Calculated properties

At the ωB97X-D3(BJ) level, the transition state of the gas-phase protolysis NiCp(NO) + HCl → NiCl(NO) + CpH (singlet pathway) (remark: spin-contaminated) shows a r_Ni–C (breaking bond) of 2.12 Å, a Ni–C Mayer BO (bond being broken) of 1.09, a r_H–Cl (breaking bond) of 1.34 Å, a H–Cl Mayer BO (bond being broken) of 0.79, a Ni-Cl distance (forming bond) of 2.47 Å and a MBO of the forming Ni–Cl bond of 0.33.

At the ωB97X-D3(BJ) level, the gas-phase ligand exchange Ni(CH2CHCH2)Cp + Ga(CH3)3 → Ni(CH3)Cp + Ga(CH2CHCH2)(CH3)2 shows a Ni–C interatomic distance for the bond that reacts in the first reactant of 1.94 Å, a Mayer bond order of the reacting Ni-C bond in the first reactant of 1.96, a net charge on the Ni atom in reactant 1 by Hirshfeld partitioning of 0.10 e, a R_Ga–C (reacting bond in reactant 2) of 1.97 Å, a MBO(Ga–C) for the reacting bond in the second reactant of 1.03 and a Hirshfeld charge of the gallium atom in the second reactant of 0.52 e.

At the ωB97X-D3(BJ) level, the transition state for the gas-phase protolysis reaction Ni(CH2CHCH2)2 + CH3CH2OH → Ni(CH2CHCH2)(CH3CH2O) + CH3CHCH2 (singlet pathway) shows a r_Ni–C (breaking bond) of 2.09 Å, a Ni–C Mayer BO (bond being broken) of 0.78, a r_H–O (breaking bond) of 1.25 Å, a H–O Mayer BO (bond being broken) of 0.37, a Ni-O distance (forming bond) of 1.88 Å and a MBO of the forming Ni–O bond of 0.51.

According to ωB97X-D3(BJ), the reactant complex of the gas-phase ligand exchange Ni(CH2CHCH2)Cp + In(CH3)3 → Ni(CH3)Cp + In(CH2CHCH2)(CH3)2 (multiplicity: singlet) has a Ni-C bond length (bond that breaks during the reaction) of 1.96 Å, a MBO of the Ni–C bond that breaks in the reaction of 2.02, an In-C bond length (bond that breaks during the reaction) of 2.16 Å, a MBO of the In–C bond that breaks in the reaction of 1.03, a r(Ni–C) for the bond made in the reaction of 3.76 Å and a Mayer bond order of the Ni–C bond formed in the reaction of 0.00.